RPBE//rev-vdW-DF2 run on SiF adsorbed on δ-Ni2Si(100) (b < a < c setting) with Ni termination (remark: the same calculation in rev-vdW-DF2 missed its lab check) finished: formation energy E_f with respect to gaseous HF, SiH4 and H2 = -1.69 eV
RPBE on r²SCAN+rVV10 geometries run on wurtzite Al0.67Sc0.33N(0001) film sandwiched between two Pt(111) electrodes under short-circuit boundary conditions, 8 cation planes thick, ordered alloy with zigzag chains of the rarer cation, fcc Pt strained to fit the film, abrupt single-domain model, with 1/3 N added for each outermost cation at its top interface, at the bottom electrode (remark: the same calculation in r2SCAN+rVV10 missed its lab check; includes any change in the interface's bonding) finished: Φ_n(P away from electrode) − Φ_n(P toward electrode) = -0.29 eV
RPBE//rev-vdW-DF2 run on cyclo[CCH(O)CH2CH2CCHCH2CH]_ad + O_ad → cyclo[CCH(O)CH2CH2CCHCHCH]_ad + OH_ad on the (211) surface of Rh (remark: not checked against measurements) finished: energy of reaction with all species adsorbed separately = -0.71 eV
PBEsol ΔSCF on r²SCAN+rVV10 geometries run on bare Ge(100), with buckled dimers (p(2×2)), Si atom (bonded to N and 3 C) of intact adsorbed SiMe3(NMe2), coverage 0.78 per nm² (remark: its lab check passed, but had no case like this) finished: silicon 2p3/2 ionisation energy referred to the adsorbate-free surface's vacuum level after calibration against a single measured line = 106.21 eV
r²SCAN ΔSCF run on amorphous Al2O3 between TiN(001) electrodes with 5.2 more O per nm², mean line of the regular Al atoms 3 to 5.5 Å from the metal in the amorphous Al2O3 in a stack (remark: one small model of the interface; the stack has a lower, rebuilt form; the oxide's binding energies are probably too high) finished: Al 2p core-level binding energy referenced to E_F and calibrated against one experimental peak = 74.41 eV
HSE06 (partly with r²SCAN force constants) + T-matrix and Boltzmann transport run on 4H-SiC, Cl incorporated on the C sublattice (Cl_C), 4H polytype, hexagonal (h) C site, charge +3, no free-carrier scattering, 1e20 defects/cm³, 300 K, relaxation-time approximation (remark: the same calculation in r2SCAN missed its lab check on dopants that give free carriers; the defect's scattering is probably a little low; from a small supercell, whose images affect the defect strongly) finished: frequency at which the cumulative κ_L reaches 50% of its total = 3.0 THz, MFP at the 50% point of the phonon thermal conductivity accumulation function = 1500 nm
HSE06 on r²SCAN geometries run on O-doped GaAs (F-43m, 6.25% of As sites substituted, 1.4×10²¹ cm⁻³), periodic array of neutral dopants, at the undoped r2SCAN lattice, no spin-orbit coupling (remark: not checked against measurements; its carriers are neither clearly free nor bound) finished: calculated mean energy of the in-gap impurity band above the valence band maximum = 1.28 eV, calculated bottom of the impurity band in the band gap, measured from the valence band maximum = 0.18 eV, calculated E_max(in-gap impurity band) − E_v = 1.45 eV, occupancy of the in-gap impurity band = 50 %, projection of the in-gap impurity band onto the O atom = 8 %, weight of the in-gap impurity band on the neighbors of O = 38 %
r²SCAN+rVV10 run on clean (0001) surface of ruthenium, reaction HfCl4 → HfCl3* + Cl* at a full inhibitor layer of methanesulfonic acid (bound by MeSO3H → CH3SO3* + ½ H2; 5.7 per nm²), 1.57 nm² cell (remark: includes a rearrangement of the surface; the inhibitors move aside, over an unknown barrier) finished: d_TS(Hf–Cl), reacting atoms = 2.54 Å, d_TS(Cl–Ru), reacting atoms = 3.22 Å
transition-state theory on HSE06-D3(BJ)//r²SCAN+rVV10 run on amorphous SiO2 with 4.1 OH per nm², reaction O-H* + Hf(MeCp)2Me(OMe) → O-Hf(MeCp)2(OMe)* + CH4 (Hf(MeCp)2Me(OMe) = methoxo(methyl)bis(methylcyclopentadienyl)hafnium) at a full inhibitor layer of trimethoxy(propyl)silane (bound by Si(nPr)(OMe)3 + H* → SiC5H13O2* + CH4O; 2.8 per nm²), less one molecule per cell,, 1.45 nm² cell, gas at 10 Pa (remark: not checked against measurements; an unconfirmed saddle; one patch of a glass that a learned potential made; the slab has a lower form; with estimated vibrations) finished: log10 of the first-order rate constant for reaction of the adsorbed species, in s⁻¹, at 250 °C = 0.4
scalar-relativistic Hartree-Fock run on isolated neutral Ta–Bi diatomic system, lowest electronic state found, spin-unrestricted (remark: unlike r2SCAN's) finished: net number of unpaired electrons at 1.1 Å = 2, net number of unpaired electrons at 1.6 Å = 4, net number of unpaired electrons at 1.8 Å = 4
r²SCAN with HSE06 band edges run on CuAu-ordered Ga0.5Al0.5As (space group No. 115), Na at an interstitial site (Na_i), an ordered alloy (remark: a lower state may be missing; the carriers may be the host's own; a further charge may be stable) finished: stable dopant charge state q (the only one) = 1 e
r²SCAN+rVV10 run on clean GaN(10-10) surface, etch step NF3(g) → 3 F (each on 1 Ga) + N (on 1 N), which frees N2 (NF3 breaking its N-F bond), 0.99 nm² cell finished: fluorine–nitrogen separation in the transition state for the bond that breaks = 1.63 Å, lower bound on the magnitude of the TS imaginary frequency = 260 1/cm
HSE06 ΔSCF on r²SCAN+rVV10 geometries run on clean α-Al2O3(0001) surface, surface Al atom (bonded to 3 O, and to N of the adsorbate; 0.3 Å above the adsorbate-free surface's top heavy atom) beside intact adsorbed NH3, coverage 0.73 per nm² finished: Al 2p3/2 CLS relative to the substrate component = -0.21 eV
ωB97M-V//r²SCAN+rVV10 run on hexafluorobutadiene adsorbed on Si0.5Ge0.5(100)-(2×1), with one H on each dimer atom, coverage 0.82 per nm², intact (remark: not checked against measurements; one random arrangement of the alloy; at best metastable, as a reacted form is lower in r2SCAN+rVV10) finished: binding energy to the surface (negative if bound) = -0.38 eV
PBEsol on r²SCAN geometries run on WC (space group No. 187), vacancy-mediated Co diffusion, on C's site, paired with a vacancy of C (remark: not checked against measurements; activation energies built on it missed their lab check) finished: barrier to migration parallel to the (001) plane = 3.11 eV, upper bound on the 3D migration barrier = 4.86 eV, highest transition-state energy among the impurity hops, referenced to the ground-state impurity–vacancy complex = 3.11 eV
LAK on r²SCAN geometries run on In-Ga-Zn oxide (amorphous, 10:1:1 metal atomic ratio), O atom (bonded to 4 In; 3.49 Å from the defect) at an O vacancy (charge +2; the missing O was bonded to 3 In and 1 Zn; nearest metals Zn at 2.3 Å, In at 2.3 Å, In at 2.4 Å, In at 2.7 Å and Zn at 3.1 Å) (remark: such values missed their lab check; a learned potential made the glass) finished: electric quadrupole coupling constant C_Q of the O-17 nucleus = 0.87 MHz